Computed values

TiTaO4 in #65, -3% uniaxial strain along [010], other dimensions held by PBE → D(E) averaged from about 0.2 eV below to about 0.2 eV above EF 0.520 states/eV per atom, spin polarization P close to the Fermi level 54.96 %, maximum site-projected spin moment 0.491 μ_B, total energy per atom referenced to zero strain 14.07 meV atom⁻¹, uniaxial tensile stress (negative in compression) -13.27 GPa
ZrTaCSi in #160, on the lattice of TiTaCSi by PBEsol → D(E) averaged from about 0.2 eV below to about 0.2 eV above EF 0.514 states/eV per atom, mean Fermi velocity ⟨vF⟩ 5.051 10⁵ m/s
HfVO4 in #65, +3% biaxial strain in the (001) plane by PBEsol → D(E) averaged from about 0.2 eV below to about 0.2 eV above EF 0.637 states/eV per atom, spin polarization P close to the Fermi level 100 %, maximum site-projected spin moment 1.022 μ_B, half-trace of the in-plane stress tensor (compression negative) 8.713 GPa
Fe2CoPt in #160 by RPBE → D(E) averaged from about 0.2 eV below to about 0.2 eV above EF 0.776 states/eV per atom, mean Fermi velocity ⟨vF⟩ 3.446 10⁵ m/s, spin polarization P close to the Fermi level -56.88 %, maximum site-projected spin moment 2.870 μ_B
Ni2ZnCu in #225 by r2SCAN (remark: doubtful) → D(E) averaged from about 0.2 eV below to about 0.2 eV above EF 0.250 states/eV per atom
δ-NbN by LDA → D(E) averaged from about 0.2 eV below to about 0.2 eV above EF 0.492 states/eV per atom
Ni2SeS in #187, +3% uniaxial strain along [1-100], other dimensions held by PBE → D(E) averaged from about 0.2 eV below to about 0.2 eV above EF 0.692 states/eV per atom, mean Fermi velocity ⟨vF⟩ 3.454 10⁵ m/s, total energy per atom referenced to zero strain 6.018 meV atom⁻¹, uniaxial tensile stress (negative in compression) 4.173 GPa
Ni2InBi in #31, +1.2% uniaxial strain along [010] by r2SCAN → D(E) averaged from about 0.2 eV below to about 0.2 eV above EF 0.561 states/eV per atom
Ti2Ag in #139, at 4.5 GPa by PBEsol → D(E) averaged from about 0.2 eV below to about 0.2 eV above EF 0.731 states/eV per atom, mean Fermi velocity ⟨vF⟩ 3.287 10⁵ m/s
WHfS2Te2 in #187, +0.5% biaxial strain in the (0001) plane by LDA → D(E) averaged from about 0.2 eV below to about 0.2 eV above EF 0.408 states/eV per atom
NbVSi4 in #22, at 2.5 GPa by PBE → D(E) averaged from about 0.2 eV below to about 0.2 eV above EF 0.412 states/eV per atom
PbSiCSn in #160 by LDA → D(E) averaged from about 0.2 eV below to about 0.2 eV above EF 0.352 states/eV per atom, mean Fermi velocity ⟨vF⟩ 8.205 10⁵ m/s